GFN1-xTB (tight binding) predicts that a Ga(Si) center (site 4 of 5) in MoSi5C6 [P3m1] (1 out of 20) has a density of states within about 0.4 eV of the Fermi level of 0.206 states/eV per atom.
HSE06 gives a neutral In(Bi) center in Au4InBiSb2 [I4/mmm] (supercell of 32 atoms) a density of states within about 0.4 eV of the Fermi level of 0.406 states/eV per atom.